First-principles data

| formula | case | method | remark | d_O-N [Å] | maximum harmonic wavenumber ν̃_max of the defect atoms, host held fixed [cm⁻¹] | AIM charge q(O) of that atom [e] | AIM charge q(N) of that atom [e] |
|---|---|---|---|---|---|---|---|
| substitutional N on the O site in amorphous In-Zn-O (In:Zn = 1:5) | charge +1, as N bonded to an O, with O bonded to Zn at 1.92 Å, Zn at 2.11 Å, and N bonded to Zn at 1.94 Å, In at 2.20 Å, In at 2.20 Å | r²SCAN | a learned potential made the glass | 1.533 | 762 | -0.88 | -0.89 |